## AgS<sub>2</sub>Sc (P3m1, No. 156)
MS-PBEl results
electron effective mass: 0.97 m_e

## 36H-SiC (P3m1), -2.25% biaxial strain in the (0001) plane, other dimensions held
PBEsol results
electron effective mass: 0.53 m_e
expt.: unstrained SiC (phase not stated): electron mass = 0.6 m_e (mean value)

## MgCd5SeTe5 (P3m1)
PBEsol results
electron effective mass: 0.07 m_e

## guanajuatite (bismuth selenide), uniaxial ε_[010] = +1.5%, ε<sub>⊥</sub> = 0
r²SCAN results
electron effective mass: 0.32 m_e
expt.: unstrained Bi2Se3 (trigonal, R-3m): electron mass = 0.15 m_e (density-of-states)

## C5H6N2O5 (P-1), +2.4% biaxial strain in the (001) plane
HSE06+D3(BJ) results
remark: doubtful
electron effective mass: 5.81 m_e

## BGa<sub>2</sub>N<sub>3</sub> (Imm2, No. 44), P = 5 GPa
PBEsol results
electron effective mass: 0.30 m_e

## CsBaAs (P-62m)
MS-B86bl results
electron effective mass: 0.21 m_e

## Cs2LiFeCl6 (Fm-3m)
optPBE-vdW results
remark: not the ground state; doubtful
electron effective mass: 3.26 m_e